Compound & Space group & Method & Result \\
\hline
rhombohedral Hf$_2$VC$_2$ & R$\bar{3}$m & PBEsol+DMFT & largest local d moment surviving at long times in the paramagnet 0.102 Bohr magnetons; instantaneous d-shell moment (maximum over sites) 1.759 Bohr magnetons; mass enhancement factor 1.060 \\
InCdBiBr2Cl4 & C2 & DFT (r2SCAN) & electron band mass 0.99 m₀ \\